Calculated properties

Compound	Symmetry	Case	Method	Remark	Binding energy (positive if they attract) [eV]
copper (Cu)	Fm$\bar{3}$m, cubic	substitutional Si-S pair (both on Cu sites), 108-site supercell, pair separation 4.46 Å, lattice-site separation 4.37 Å, 2 common host neighbors	r²SCAN	this method missed its lab check on indium's pairs in Cu and Ag	-0.040